Calculated properties

TaTlCsSI5 in Imm2 by DFT (r2SCAN) (remark: doubtful: the cell and its end members may not have kept one structure) → ΔE_mix vs. I4mm Cs2TaSI5 and I4mm Tl2TaSI5 2.421 meV per atom